Simulation summary

With r²SCAN, we obtain for HfVAs (Pnma) an avg. Bader vol. (Hf) of 14.8 Å³, an avg. Bader vol. (V) of 12.7 Å³ and an avg. Bader vol. (As) of 21.0 Å³. With r²SCAN, we obtain for NaEuTl2 (Fm-3m) an interband imaginary permittivity ε″ at 0.5 eV of 98, an interband imaginary permittivity ε″ at 0.75 eV of 49, an interband imaginary permittivity ε″ at 1 eV of 42, an interband imaginary permittivity ε″ at 1.25 eV of 38, an interband imaginary permittivity ε″ at 1.5 eV of 23 and an interband imaginary permittivity ε″ at 2 eV of 10. Calculations on CuMnIO6 (P42nm) with r²SCAN with spin–orbit coupling yield an orbital magnetic moment of copper with spins along c of 0.044 μB, an orbital magnetic moment of manganese with spins along c of -0.011 μB, a copper orbital moment m_orb for S ∥ a of 0.057 μB and a manganese orbital moment m_orb for S ∥ a of -0.014 μB. With r²SCAN, we obtain for Li6AsS5At (P1) a [111] hole mass of 1.6 m₀, a hole effective mass at 2° from [1−10] of 2.2 m₀ and an effective mass of holes at 21° to the ab-plane normal of 2.8 m₀. Calculations on ordered K0.5Li0.5I0.5Cl0.5 (P3m1) with r²SCAN shifted to the HSE06 gap with spin–orbit coupling yield a refractive index n (λ → ∞) of 1.66, an optical dielectric constant of 2.77, an index of refraction at 589 nm of 1.69, a Δn (long-wavelength limit) of 0.032, a birefringence Δn at 589 nm of 0.038 and a V-number of 32. With r²SCAN, we obtain for TlAgSnF6 (P312) a stiffness coefficient c11 of 47.2 GPa, a stiffness coefficient c12 of 41.7 GPa, a stiffness coefficient c13 of 19.1 GPa, a stiffness coefficient c33 of 18.7 GPa, a stiffness coefficient c44 of 10.4 GPa and a stiffness coefficient c15 of -3.3 GPa. Calculations on MnCo5 (Cmmm) with r²SCAN with spin–orbit coupling yield a magnetocrystalline anisotropy energy per unit volume of 1.34 MJ/m³, a magnetic anisotropy energy (MAE) of 0.094 meV per magnetic atom, a magnetic anisotropy field HK of 1.6 T, a dimensionless magnetic hardness (κ) of 0.61, an upper bound on (BH)_max of 904 kJ/m³ and a spin magnetization μ₀M of 2.13 T. With r²SCAN, we obtain for Y3Zn3Al (C2/m) a number of 4d electrons per yttrium atom in filled states of 2.3, an occupied Y 4d band center relative to the Fermi level of -1.54 eV, a number of 3d electrons per zinc atom in filled states of 9.9, an occupied Zn 3d band center relative to the Fermi level of -7.26 eV, a number of 3p electrons per aluminum atom in filled states of 3.0 and an occupied Al 3p band center relative to the Fermi level of -2.28 eV. Calculations on CsRb2Ag3Sb2 (R-3m) with r²SCAN+rVV10 yield a number of 5p electrons per cesium atom in filled states of 6.0, a cesium 5p band centre (filled states only, valence band top at zero) of -9.25 eV, a number of 4p electrons per rubidium atom in filled states of 6.0, a rubidium 4p band centre (filled states only, valence band top at zero) of -11.60 eV, a number of 4d electrons per silver atom in filled states of 9.9 and a silver 4d band centre (filled states only, valence band top at zero) of -3.87 eV. Calculations on Ni5GaSe8 (F-43m) with r²SCAN yield an occupied Se 4p band center relative to the Fermi level of -3.68 eV. With r²SCAN, we obtain for LaYGe (Cm) a net magnetic moment μ of 0.0 μB/atom. With r²SCAN, we obtain for Li3Sc3ZrS8 (R-3m) an energy separation between the two highest valence bands of 0.00 eV. Calculations on Sc6VTe2 (P-62m) with r²SCAN yield a d ln μ/d ln V of the magnetic moment μ of 1.87 and a bulk modulus −V(∂P/∂V) of 63.2 GPa. Calculations on Y3Ag2Si3 (Cmcm) with r²SCAN yield a DOS at the Fermi level of 0.23 per eV per atom. Calculations on Y5RuIn4 (P4/mmm) with r²SCAN yield a stiffness coefficient c11 of 106 GPa, a stiffness coefficient c12 of 35.5 GPa, a stiffness coefficient c13 of 67.9 GPa, a stiffness coefficient c33 of 69.7 GPa, a stiffness coefficient c44 of 49.5 GPa and a stiffness coefficient c66 of 44.0 GPa. With r²SCAN+rVV10, we obtain for CsRbGeOSeS (C2/m) an electron DOS effective mass of 0.43 m₀, an effective density of states for electrons at T = 300 K of 7.1e+18 cm⁻³, a CB1–CB2 separation of 1.37 eV, an effective mass of a hole (m*h) of 5.0 m₀, a density of states effective mass of holes of 7.3 m₀ and a VB effective density of states at 300 K of 4.9e+20 cm⁻³. Calculations on C22H14N4O4 (P-1) with r²SCAN+rVV10 yield a me* at 13° from b of 2.1 m₀, a mn* at 15° to the bc-plane normal of 5.4 m₀ and an electron effective mass at 6° from the normal to the ab plane of 32 m₀. With HSE06, we obtain for C10H10Br4Cl2N2O2U (P-1) a theoretical lowest direct bandgap of 3.77 eV, a theoretical Eg (with SOC) of 3.36 eV and a theoretical direct band gap with SOC of 3.39 eV. Calculations on Hf2Co3Cu4 (Fmmm) with r²SCAN yield a (ρλ)_max (worst transport axis) of 17.2 ×10⁻¹⁶ Ω m² and a spin polarisation of the current of -3 %. With r²SCAN, we obtain for Sc5CuZn4 (P4/mmm) a mean atomic volume of 18 A^3/atom. With r²SCAN+rVV10, we obtain for C6H6N2OS2 (P21) a bulk modulus K of 13 GPa. With r²SCAN, we obtain for LaNi3Ge2 (P63/mmc) a number of 4s electrons per germanium atom in filled states of 1.4, an occupied Ge 4s band center relative to the Fermi level of -9.15 eV, a number of 4p electrons per germanium atom in filled states of 3.1 and an occupied Ge 4p band center relative to the Fermi level of -3.46 eV. Calculations on UCm6O12 (R-3) with HSE06 yield a theoretical lowest direct bandgap of 2.66 eV. Calculations on YMg14Mn (P-6m2) with r²SCAN yield a formation energy per atom of 0.0 eV atom⁻¹. With r²SCAN, we obtain for MnFe2SnN (P4/mmm) an unsigned on-site spin magnetic moment (Mn, w/ SOC) of 3.03 μB, an unsigned on-site spin magnetic moment (Fe, w/ SOC) of 2.37 μB and a net spin moment μS from a spin-orbit calculation of 1.75 μB per formula unit. Calculations on Sr2PtZn (P21/m) with r²SCAN yield a number of 5d electrons per platinum atom in filled states of 9.5, an occupied Pt 5d band center relative to the Fermi level of -3.00 eV, a number of 3d electrons per zinc atom in filled states of 10 and an occupied Zn 3d band center relative to the Fermi level of -7.48 eV. Calculations on Au4In3Sn3 (Cm) with r²SCAN yield a formation energy per atom of -0.2 eV atom⁻¹. With r²SCAN, we obtain for SrMg3Cu2 (P6/mmm) a (ρλ)_max (worst transport axis) of 21.5 ×10⁻¹⁶ Ω m². With r²SCAN+rVV10 shifted to the HSE06 gap, we obtain for AuSb2Xe2F12 (P-1) a refractive index n (λ → ∞) of 1.65, an optical dielectric constant of 2.73, an index of refraction at 589 nm of 1.74, a Δn (long-wavelength limit) of 0.265, a birefringence Δn at 589 nm of 0.343 and a direct absorption edge (α = 1 μm⁻¹) of 2.16 eV. With r²SCAN, we obtain for Pt2Au3 (R-3m) a number of 5d electrons per platinum atom in filled states of 9.0, an occupied Pt 5d band center relative to the Fermi level of -2.88 eV, a number of 5d electrons per gold atom in filled states of 9.7 and an occupied Au 5d band center relative to the Fermi level of -4.28 eV. Calculations on Au8Ge3Bi3 (C2/m) with r²SCAN yield a mean net atomic charge of Au from Bader analysis of -0.45 e, a mean net atomic charge of Ge from Bader analysis of 0.51 e and a mean net atomic charge of Bi from Bader analysis of 0.70 e. With r²SCAN, we obtain for TlCuTiSe3 (P21/m) an electron effective mass of 1.50 m₀.